Calculations on a C atom (in C6H20HfN3O3Sn; bonded to 3 H and N; C-N 1.45 Å; one of 4 alike) of the adsorbed product of the step Sn-O-H* + Hf(NMe2)4 → Sn-O-Hf(NMe2)3* + HNMe2 (earlier: SnCl4 binds at O-H and loses Cl as HCl, then H2O replaces the grafted group's Cl with OH, releasing HCl (three times)) on α-cristobalite SiO2(101) surface with 4.9 single silanol groups per nm² (0.61 nm⁻² coverage) with HSE06 ΔSCF on r2SCAN+rVV10 geometries (remark: not checked against measurements; the product may have lower forms) yield a C 1s binding-energy shift relative to gas-phase Hf(NMe2)4 (C bonded to 3 H and N), averaged over 8 atoms of this kind of 0.17 eV.
With PBEsol ΔSCF on r2SCAN+rVV10 geometries, we obtain for a C atom (bonded to H and 2 C; one of 4 alike) of intact adsorbed benzotriazole on bare monoclinic ZrO2(-111) (coverage 0.75 per nm²) (remark: not checked against measurements) a core-level C 1s binding-energy shift (relative to C bonded to H and 2 C in gaseous benzotriazole, a mean over 4 such atoms) of 0.14 eV.
With PBEsol ΔSCF on r2SCAN+rVV10 geometries, we obtain for a C atom (bonded to 3 H and C; one of 2 alike) of intact adsorbed iPrOH on pristine monoclinic HfO2(001) (0.95 nm⁻² coverage) (remark: not checked against measurements; the surface is metastable, as it has a lower form; at best metastable, as a reacted form is lower; a bond of the surface opens) a C 1s CLS referenced to C bonded to 3 H and C in the free iPrOH molecule, mean of 2 such atoms of -0.05 eV.
With PBEsol ΔSCF on r2SCAN+rVV10 geometries, we obtain for a C atom (bonded to 3 C and Pt) of intact adsorbed Pt(MeCp)Me3 on amorphous Al2O3 with 7.2 F atoms/nm² (0.90 nm⁻² coverage) (remark: not checked against measurements; one small patch, and a learned potential made the glass; the surface is metastable, as it has a lower form) a core-level C 1s binding-energy shift (relative to C bonded to 3 C and Pt in gaseous Pt(MeCp)Me3) of 0.70 eV.
With HSE06 ΔSCF on r2SCAN+rVV10 geometries, we obtain for a C atom (in C5H7NiO2; bonded to O and 2 C; one of 2 alike) of the adsorbed product of the step Si-H* + Ni(acac)2 → Si-Ni(acac)* + Hacac on Si(100)-(2×1) with two H atoms per dimer, one at each end (0.85 nm⁻² coverage) (remark: not checked against measurements; the product may have lower forms; less sure, as electrons probably drifted into a level that the hole pulls down) a core-level C 1s binding-energy shift (relative to C bonded to O and 2 C in gaseous Ni(acac)2) of -1.21 eV.
With r2SCAN ΔSCF on HSE06 geometries, we obtain for a C atom (bonded to 4 Si at 1.86 to 1.93 Å; 3.7 Å from the defect's centre; 3.8 Å into the 4H-SiC from the interface) at interstitial H (charge -1; 6.8 Å into the 4H-SiC from the interface) in a stack of nitrided SiO2 on 4H-SiC(11-20) (remark: atoms' shifts narrowly missed their lab check; one small model of the interface) a ΔBE(C 1s) vs. the interior average of defect-free 4H-SiC of -0.59 eV.